Calculated properties

| Formula | Symmetry | Case | Method | Vacuum work function [eV] |
|---|---|---|---|---|
| Hf3Ti2N5 | I4/mmm | (110) surface, 8.8 Å film | GGA-PBEsol | 2.34 |
| Mg-Zn-Ga compound MgZnGa | P-6m2, hexagonal | (11-20) slab, d_slab = 10.8 Å | PBEsol+D3(BJ) | 4.25 |
| Co-Ni-Cu compound CoNi3Cu2 | Pmn21, orthorhombic | (100) slab, d_slab = 4.9 Å | r²SCAN | 4.36 |
| Pt10GeSi4 | C2/m, monoclinic | (100) slab, d_slab = 10.2 Å | GGA-PBEsol | 5.36 |